Calculations on the Si_Hf–Hᵢ center in hafnium(IV) silicate in I4₁/amd, tetragonal (charge +1, atom: O with 1 H at 1.00 Å, 1 Si at 1.66 Å and 1 Hf at 2.38 Å, 1.0 Å from the defect) with HSE06 ΔSCF on r²SCAN geometries (remark: such values missed their lab check) yield an O 1s BE shift vs. pristine crystal of 1.73 eV. With r²SCAN ΔSCF on HSE06 geometries, we obtain for an O atom (bonded to 2 Zr at 2.12 to 2.29 Å and 2 Hf at 2.16 to 2.18 Å; 2.5 Å from the defect's centre; 5.2 Å into the orthorhombic Hf0.5Zr0.5O2 from the interface) at an O vacancy (charge 0; 4.5 Å into the orthorhombic Hf0.5Zr0.5O2 from the interface) in a stack of amorphous SiO₂ with an orthorhombic Hf₀.₅Zr₀.₅O₂(100) overlayer (remark: atoms' shifts narrowly missed their lab check; one small model of the interface; the alloy is an ordered stand-in) a defect-induced shift in the O 1s binding energy of the same atom of 0.01 eV. With r²SCAN ΔSCF on r²SCAN+rVV10 geometries, we obtain for an O atom (in CO2; bonded to C, and to 2 Hf of the surface) of reacted CO2 (turned into CH2NO2 (with NH2 from the slab, on Hf)) on amine-functionalized monoclinic HfO₂(001) bearing 3.8 bridging NH₂ and 3.8 bridging OH groups per square nanometer (surface coverage 0.95 nm⁻²) (remark: not checked against measurements; the surface is metastable, as it has a lower form; other products may be lower) a ΔBE(O 1s) vs. O bonded to C in CO₂(g) of -4.60 eV, an initial-state term of ΔEB(O 1s) relative to O attached to C in CO₂ gas of -1.97 eV and an electronic relaxation part of the oxygen 1s XPS shift, referenced to O attached to C in CO₂ vapour of -2.63 eV. Calculations on an O atom (bonded to C and Al, and to Ti of the surface) of intact adsorbed AlMe2(OiPr) on bare anatase-phase TiO₂ (101) substrate (surface coverage 0.86 nm⁻²) with r²SCAN ΔSCF on r²SCAN+rVV10 geometries (remark: not checked against measurements) yield a ΔBE(O 1s) vs. O bonded to C and Al in AlMe2(OiPr)(g) of -0.01 eV, an initial-state part of the O 1s shift (relative to O bonded to C and Al in gaseous AlMe2(OiPr)) of 1.75 eV and a final-state (screening) part of the O 1s shift (relative to O bonded to C and Al in gaseous AlMe2(OiPr)) of -1.76 eV. Calculations on a surface O atom (bonded to O and 3 La; 2.7 Å below the adsorbate-free surface's top heavy atom) beside reacted F2 (split into 2 × F (on La)) on hydroxylated hexagonal La₂O₃(0001) (10.0 OH/nm²) (surface coverage 0.83 nm⁻²) with PBEsol ΔSCF on r²SCAN+rVV10 geometries (remark: its lab check passed, but had no case like this; one of several forms of this termination; the surface is metastable, as it has a lower form; the substrate's O line converged slowly; other products may be lower; a little less sure, as it converged slowly) yield an O 1s binding energy shift relative to the substrate peak of 2.86 eV. Calculations on an O atom (bonded to 2 Si at 1.61 to 1.64 Å with an angle of 140°; 3.5 Å from the defect's centre; 0.8 Å into the amorphous SiO2 from the Si/SiO2 interface at the channel's lower face) at a Si dangling bond (backed by three Si) (charge 0; spin moment 1 μB; 0.7 Å into the Si from the Si/SiO2 interface at the channel's lower face) in a stack of ZrO2/SiO2 on Si(001) with r²SCAN ΔSCF on HSE06 geometries (remark: atoms' shifts narrowly missed their lab check; one small model of the interface; the mean of any spin-split line) yield an O 1s core-level shift (CLS) referenced to the mean binding energy within the a-SiO₂ on the channel's upper side in the absence of the defect of -0.78 eV. With r²SCAN ΔSCF, we obtain for an O atom (of a hydroxyl; neighbours Zn at 1.97 Å (which has 4 O), Zn at 2.07 Å (4 O), Zn at 2.08 Å (4 O); H at 0.973 Å; 0.97 Å from the defect) at interstitial H (charge +1; as a hydroxyl; nearest metals Zn at 2.5 Å, Zn at 2.5 Å, Zn at 2.5 Å, Zn at 2.8 Å and Zn at 2.8 Å) in amorphous gallium-zinc oxide (1:2 Ga:Zn) (remark: a learned potential made the glass; without the cell's charged background, about 0.2 eV higher per unit of positive charge) an O 1s core-level binding energy shift relative to the O average in the defect-free film of 2.31 eV. With HSE06 ΔSCF, we obtain for an O atom (bonded to 2 Si at 1.61 to 1.62 Å with an angle of 150°; 2.3 Å from the defect's centre; 6.5 Å into the amorphous SiO2 from the other interface) at an O vacancy (charge +1; spin moment 1 μB; 5.9 Å into the amorphous SiO2 from the interface) in a stack of a-Al₂O₃ on a-SiO₂ (remark: atoms' shifts narrowly missed their lab check; one small model of the interface; the mean of any spin-split line) a defect-induced shift in the O 1s binding energy of the same atom of 0.72 eV. With HSE06 ΔSCF on r²SCAN+rVV10 geometries, we obtain for an O atom (bonded to H and P; donating an H bond to O) of intact adsorbed BuPO3H2 on F/a-SiO₂ at 4.1 F atoms nm⁻² (surface coverage 0.69 nm⁻²) (remark: not checked against measurements; one small patch, and a learned potential made the glass; the surface is metastable, as it has a lower form) a core-level O 1s binding-energy shift (relative to O bonded to H and P in gaseous BuPO3H2) of 0.37 eV. Calculations on an O atom (bonded to 3 Hf at 2.05 to 2.11 Å; 2.5 Å from the defect's centre; 3.3 Å into the monoclinic HfO2(001) from the electrode's outer plane) at interstitial O (0.9 Å outside the electrode's outer plane) in a stack of metal-insulator-metal stack of monoclinic (001) HfO₂ with (111) TiN electrodes with LAK ΔSCF on r²SCAN geometries (remark: atoms' shifts narrowly missed their lab check; one small model of the interface; the shift's zero is unsure by a few tenths of an eV) yield a ΔEB(O 1s) with respect to the mean EB 3 to 5.5 Å from the metal in monoclinic HfO₂(001) without the defect of -0.17 eV. Calculations on an O atom (neighbours Ga at 1.93 Å (which has 5 O), In at 2.12 Å (6 O), In at 2.23 Å (6 O), In at 2.26 Å (6 O)) in amorphous indium-gallium oxide (2:1 In:Ga) (defect-free, melt-quenched sample 3) with LAK ΔSCF on r²SCAN geometries (remark: not checked against measurements; a learned potential made the glass) yield an O 1s core-level binding energy shift relative to the O average in the defect-free film of 0.10 eV. With PBEsol ΔSCF on r²SCAN+rVV10 geometries, we obtain for an O atom (bonded to H and O, and to Ga of the surface) of intact adsorbed H2O2 on pristine GaN(101̄0) (surface coverage 1.01 nm⁻²) (remark: not checked against measurements; at best metastable, as a reacted form is lower; less sure, as electrons probably drifted into a level that the hole pulls down) a ΔEB(O 1s) relative to gas-phase H₂O₂ (O bonded to H and O) of -1.33 eV.